Calculated properties

V2WO8 (P1) (Cm order with 50% unlike pairs) was studied in r2SCANh (remark: doubtful: it includes the strain energy of another functional's geometry), where its relative energy vs. the Cm ordering with 20% heteroatomic pairs equals 34.81 meV/atom.